Calculated properties

When Zn2SnO4 (P4122) with 25% of the Sn sites occupied by W (3.1×10²¹ cm⁻³) (periodically repeated neutral dopants, lattice constants fixed at the undoped r2SCAN values, no SOC) is calculated with TASK on r2SCAN geometries (remark: not checked against measurements), the band centre of the majority-spin W d states in the conduction band above the VBM is 3.80 eV, the low-energy edge of the majority-spin tungsten d level in the conduction band, referenced to the valence band top is 3.55 eV, the majority-spin W d band top in the conduction band, referenced to the valence band maximum is 4.04 eV, the filling of the majority-spin tungsten d level in the conduction band is 0.0 % and the W weight of the majority-spin W d level in the conduction band is 75 %.
We ran DFT (r2SCAN) on Zn2SnO4 (P4122) with 6.25% of the Zn sites occupied by W (1.5×10²¹ cm⁻³) (dopants: neutral and periodic, site neighbors: 6 O, lattice: undoped r2SCAN, site symmetry: 2, SOC: off) (remark: not checked against measurements) and found that its band centre of the majority-spin W d states in the conduction band above the VBM is 2.65 eV, its low-energy edge of the majority-spin tungsten d level in the conduction band, referenced to the valence band top is 2.37 eV, its majority-spin W d band top in the conduction band, referenced to the valence band maximum is 2.82 eV, its filling of the majority-spin tungsten d level in the conduction band is 100 % and its W weight of the majority-spin W d level in the conduction band is 76 %.